wurtzite GaN doped with 33.3% Y on the cation sites ((0001) thin film, in-plane biaxial strain 0%, one Ga32Y16N48 quasirandom supercell, homogeneous ferroelectric switching along the path through the planar h-BN-like configuration) was studied in r2SCAN meta-GGA (remark: the same calculation in r2SCAN+rVV10 missed its lab check; real films switch at far lower fields), where its intrinsic Ec from the steepest slope of the path (forward) equals 27.6 MV/cm and its intrinsic coercive field from the maximum slope of the switching path, backward equals 28.2 MV/cm.
Within DFT (PBEsol), wurtzite GaN ((0001) film at +2% biaxial strain, uniform polarization reversal through the layered hexagonal structure) (remark: the same calculation in r2SCAN+rVV10 missed its lab check; real films switch at far lower fields) is found to have an intrinsic Ec from the steepest slope of the path (forward) of 37.5 MV/cm and an intrinsic coercive field from the maximum slope of the switching path, backward of 37.5 MV/cm.
Within DFT (PBEsol), wurtzite-structure AlN containing 25 at.% magnesium and 12.5 at.% tantalum relative to total cations ((0001) thin film, in-plane biaxial strain +2%, one Al30Mg12Ta6N48 quasirandom supercell, homogeneous ferroelectric switching along the path through the planar h-BN-like configuration) (remark: the same calculation in r2SCAN+rVV10 missed its lab check; real films switch at far lower fields) is found to have an intrinsic Ec from the steepest slope of the path (forward) of 8.9 MV/cm and an intrinsic coercive field from the maximum slope of the switching path, backward of 8.0 MV/cm.
wurtzite GaN with Lu on 8.33% of the cation sites ((0001) film at +3% biaxial strain, one quasi-random Ga44Lu4N48 cell, uniform polarization reversal through the layered hexagonal structure) was studied in DFT-LDA (remark: the same calculation in r2SCAN+rVV10 missed its lab check; real films switch at far lower fields), where its intrinsic Ec from the steepest slope of the path (forward) equals 30.6 MV/cm and its intrinsic coercive field from the maximum slope of the switching path, backward equals 30.6 MV/cm.
polar orthorhombic HfO2 (space group 29) with cation-site Ca at 3.12% and compensating O vacancies on 1.56% of the O sublattice (uniform cation-plane-crossing switching path through Pbcm (oxygen crosses), (001) film, ε_biax = -1%, one quasirandom Hf31CaO63 cell) was studied in DFT (PBEsol) (remark: the same calculation in r2SCAN+rVV10 missed its lab check; real films switch at far lower fields), where its intrinsic Ec from the steepest slope of the path (forward) equals 21.3 MV/cm and its intrinsic coercive field from the maximum slope of the switching path, backward equals 20.4 MV/cm.
wurtzite-structure AlN containing 12.5 at.% beryllium and 12.5 at.% silicon relative to total cations (zero pressure, single Al36Be6Si6N48 SQS realization, uniform (no nucleation or domain walls) switching through the layered hexagonal structure) was studied in r2SCAN meta-GGA (remark: the same calculation in r2SCAN+rVV10 missed its lab check; real films switch at far lower fields), where its intrinsic Ec from the steepest slope of the path (forward) equals 34.7 MV/cm and its intrinsic coercive field from the maximum slope of the switching path, backward equals 33.8 MV/cm.
wurtzite GaN doped with 25% Sc on the cation sites ((0001) thin film, in-plane biaxial strain -1%, one Ga36Sc12N48 quasirandom supercell, homogeneous ferroelectric switching along the path through the planar h-BN-like configuration) was studied in DFT-LDA (remark: the same calculation in r2SCAN+rVV10 missed its lab check; real films switch at far lower fields), where its intrinsic Ec from the steepest slope of the path (forward) equals 34.4 MV/cm and its intrinsic coercive field from the maximum slope of the switching path, backward equals 34.5 MV/cm.
polar orthorhombic ZrO2 (space group 29) with cation-site Mg at 3.12% and compensating O vacancies on 1.56% of the O sublattice (uniform cation-plane-crossing switching path through Pbcm (oxygen crosses), (111) film, ε_biax = 0%, one quasirandom Zr31MgO63 cell) was studied in r2SCAN+rVV10 (remark: this method missed its lab check; real films switch at far lower fields), where its intrinsic Ec from the steepest slope of the path (forward) equals 14.1 MV/cm and its intrinsic coercive field from the maximum slope of the switching path, backward equals 13.6 MV/cm.
wurtzite Al0.67Sc0.33N doped with 16.7% Ga on the cation sites ((0001) thin film, in-plane biaxial strain -3%, one Al24Sc16Ga8N48 quasirandom supercell, homogeneous ferroelectric switching along the path through the planar h-BN-like configuration) was studied in DFT-LDA (remark: the same calculation in r2SCAN+rVV10 missed its lab check; real films switch at far lower fields), where its intrinsic Ec from the steepest slope of the path (forward) equals 34.8 MV/cm and its intrinsic coercive field from the maximum slope of the switching path, backward equals 35.2 MV/cm.
Within r2SCAN meta-GGA, polar orthorhombic (Pca21) HfO2 with In on 12.5% of the cation sites and compensating vacancies on 3.12% of the O sites (stress-free, one quasi-random Hf28In4O62 cell, uniform polarization reversal with the polar and spacer layers swapping roles) (remark: the same calculation in r2SCAN+rVV10 missed its lab check; real films switch at far lower fields) is found to have an intrinsic Ec from the steepest slope of the path (forward) of 12.3 MV/cm and an intrinsic coercive field from the maximum slope of the switching path, backward of 14.8 MV/cm.
Within DFT-LDA, polar orthorhombic ZrO2 (space group 29) with cation-site Sr at 3.12% and compensating O vacancies on 1.56% of the O sublattice (uniform cation-plane-crossing switching path through Pbcm (oxygen crosses), (111) film, ε_biax = +1%, one quasirandom Zr31SrO63 cell) (remark: the same calculation in r2SCAN+rVV10 missed its lab check; real films switch at far lower fields) is found to have an intrinsic Ec from the steepest slope of the path (forward) of 17.8 MV/cm and an intrinsic coercive field from the maximum slope of the switching path, backward of 15.5 MV/cm.
wurtzite Al0.75Sc0.25N doped with 50% Ga on the cation sites (zero pressure, single Ga24Sc12Al12N48 SQS realization, uniform (no nucleation or domain walls) switching through the layered hexagonal structure) was studied in r2SCAN meta-GGA (remark: the same calculation in r2SCAN+rVV10 missed its lab check; real films switch at far lower fields), where its intrinsic Ec from the steepest slope of the path (forward) equals 25.8 MV/cm and its intrinsic coercive field from the maximum slope of the switching path, backward equals 25.5 MV/cm.
polar orthorhombic ZrO2 (space group 29) with cation-site Pb at 9.38% and compensating O vacancies on 4.69% of the O sublattice (at zero stress, one Zr29Pb3O61 SQS realization, spatially uniform switching, roles of polar and spacer layers exchanged) was studied in r2SCAN+rVV10 (remark: this method missed its lab check; real films switch at far lower fields), where its intrinsic Ec from the steepest slope of the path (forward) equals 5.8 MV/cm and its intrinsic coercive field from the maximum slope of the switching path, backward equals 0.5 MV/cm.
polar orthorhombic HfO2 doped with 6.25% Sc (cation-site basis) with both compensating (1.56%) and uncompensated (1.56%) vacancies on the O sites (at zero stress, one Hf30Sc2O62 SQS realization, spatially uniform switching, roles of polar and spacer layers exchanged) was studied in r2SCAN meta-GGA (remark: the same calculation in r2SCAN+rVV10 missed its lab check; another path to the same state is lower; real films switch at far lower fields), where its intrinsic Ec from the steepest slope of the path (forward) equals 14.7 MV/cm and its intrinsic coercive field from the maximum slope of the switching path, backward equals 12.2 MV/cm.
polar orthorhombic HfO2 (space group 29) with cation-site Dy at 6.25% and compensating O vacancies on 1.56% of the O sublattice (unstressed, one Hf30Dy2O63 SQS, uniform polarization inversion, SA-type oxygen displacement across the cation planes, Pbcm structure on the path) was studied in r2SCAN+rVV10 (remark: this method missed its lab check; real films switch at far lower fields), where its intrinsic Ec from the steepest slope of the path (forward) equals 18.6 MV/cm and its intrinsic coercive field from the maximum slope of the switching path, backward equals 17.9 MV/cm.
Within DFT-LDA, Hf0.5Zr0.5O2, polar orthorhombic phase (Pca21) ((001) film, 0% biaxial strain, Hf16Zr16O64 SQS cell, homogeneous polarization switching via the tetragonal phase) (remark: the same calculation in r2SCAN+rVV10 missed its lab check; real films switch at far lower fields) is found to have an intrinsic Ec from the steepest slope of the path (forward) of 14.6 MV/cm and an intrinsic coercive field from the maximum slope of the switching path, backward of 14.6 MV/cm.
Within r2SCAN+rVV10, polar orthorhombic (Pca21) HfO2 with Ti on 6.25% of the cation sites (uniform cation-plane-crossing switching path through Pbcm (oxygen crosses), (111) film, ε_biax = 0%, one quasirandom Hf30Ti2O64 cell) (remark: this method missed its lab check; real films switch at far lower fields) is found to have an intrinsic Ec from the steepest slope of the path (forward) of 16.6 MV/cm and an intrinsic coercive field from the maximum slope of the switching path, backward of 17.1 MV/cm.
Within DFT (PBEsol), oxygen-doped wurtzite Al0.75Sc0.25N (6.25% of the anion sites) with 2.08% compensating cation vacancies (zero pressure, single Al35Sc12N45O3 SQS realization, uniform (no nucleation or domain walls) switching through the layered hexagonal structure) (remark: the same calculation in r2SCAN+rVV10 missed its lab check; real films switch at far lower fields) is found to have an intrinsic Ec from the steepest slope of the path (forward) of 15.2 MV/cm and an intrinsic coercive field from the maximum slope of the switching path, backward of 13.5 MV/cm.
polar orthorhombic Hf0.5Zr0.5O2 (space group 29) with cation-site Sc at 6.25% and compensating O vacancies on 1.56% of the O sublattice ((111)-oriented film at -1% epitaxial strain, biaxial, one Hf15Zr15Sc2O63 special quasirandom structure, uniform switching in which polar layers become spacers and vice versa) was studied in DFT (PBEsol) (remark: the same calculation in r2SCAN+rVV10 missed its lab check; real films switch at far lower fields), where its intrinsic Ec from the steepest slope of the path (forward) equals 11.3 MV/cm and its intrinsic coercive field from the maximum slope of the switching path, backward equals 10.1 MV/cm.
wurtzite Al0.67Sc0.33N doped with 8.33% Lu on the cation sites (zero pressure, single Al28Sc16Lu4N48 SQS realization, uniform (no nucleation or domain walls) switching through the layered hexagonal structure) was studied in DFT (PBEsol) (remark: the same calculation in r2SCAN+rVV10 missed its lab check; real films switch at far lower fields), where its intrinsic Ec from the steepest slope of the path (forward) equals 7.7 MV/cm and its intrinsic coercive field from the maximum slope of the switching path, backward equals 7.4 MV/cm.
Hf0.75Zr0.25O2, polar orthorhombic phase (Pca21) (at zero stress, one Hf24Zr8O64 SQS realization, spatially uniform switching, roles of polar and spacer layers exchanged) was studied in r2SCAN+rVV10 (remark: this method missed its lab check; another path to the same state is lower; real films switch at far lower fields), where its intrinsic Ec from the steepest slope of the path (forward) equals 17.4 MV/cm and its intrinsic coercive field from the maximum slope of the switching path, backward equals 17.3 MV/cm.
Within DFT (PBEsol), wurtzite Al0.75Sc0.25N doped with 8.33% B on the cation sites ((0001) thin film, in-plane biaxial strain +2%, one Al32Sc12B4N48 quasirandom supercell, homogeneous ferroelectric switching along the path through the planar h-BN-like configuration) (remark: the same calculation in r2SCAN+rVV10 missed its lab check; real films switch at far lower fields) is found to have an intrinsic Ec from the steepest slope of the path (forward) of 12.7 MV/cm and an intrinsic coercive field from the maximum slope of the switching path, backward of 14.7 MV/cm.
polar orthorhombic (Pca21) ZrO2 with In on 12.5% of the cation sites and compensating vacancies on 3.12% of the O sites (stress-free, one quasi-random Zr28In4O62 cell, uniform polarization reversal with oxygen crossing the cation planes, through Pbcm) was studied in DFT-LDA (remark: the same calculation in r2SCAN+rVV10 missed its lab check; real films switch at far lower fields), where its intrinsic Ec from the steepest slope of the path (forward) equals 14.7 MV/cm and its intrinsic coercive field from the maximum slope of the switching path, backward equals 15.1 MV/cm.
Within DFT-LDA, polar orthorhombic HfO2 (space group 29) with cation-site Y at 12.5% and compensating O vacancies on 3.12% of the O sublattice (unstressed, one Hf28Y4O62 SQS, uniform polarization inversion, SA-type oxygen displacement across the cation planes, Pbcm structure on the path) (remark: the same calculation in r2SCAN+rVV10 missed its lab check; real films switch at far lower fields) is found to have an intrinsic Ec from the steepest slope of the path (forward) of 23.1 MV/cm and an intrinsic coercive field from the maximum slope of the switching path, backward of 29.6 MV/cm.